Crystal, Symmetry, measured, Method, Remark, Bulk modulus B [GPa]
LiMoTa2, Fm-3m, -, PBEsol, -, 173
TaMo2CuAl7, Cm, -, PET-OMAD-S (machine-learned potential), -, 143
NbAg3S4, P-43m, -, PBEsol, -, 30
δ-TaN, Fm-3m, TaN (phase not stated): bulk modulus = 288 GPa, CHGNet 0.3.0 (machine-learned potential), -, 295
AlGaAs2, P3m1, -, PET-OMAD-S (machine-learned potential), -, 68
Sn5Si7, P3m1, -, MACE-MPA-0 (machine-learned potential), -, 66
In2PAs, P3m1, -, LDA, -, 63
NbTa3C4, Cmmm, -, PET-MAD-S 1.6 (machine-learned potential), -, 248
Ga3SbAs2, P3m1, -, PBE, -, 53
SnGe2O6, C2, -, MACE-MPA-0 (machine-learned potential), -, 26
Sn2GeSiO8, Cmm2, -, MACE-MPA-0 (machine-learned potential), -, 200
Ge4HfSnO8, P2/m, -, MACE-MPA-0 (machine-learned potential), doubtful: it relaxed to a cell whose proportions differ from the given one's by over 8%, 57
PtCo3Si8, Pmmm, -, PET-OMat-S (machine-learned potential), -, 160
Hg3Cd3Se2Te4, P3m1, -, Stillinger-Weber (force field), -, 46
Sc2AlGaN4, Pm, -, SevenNet-l3i5 (machine-learned potential), -, 148
Cu2Ni3Co2, Cm, -, EAM (force field), -, 157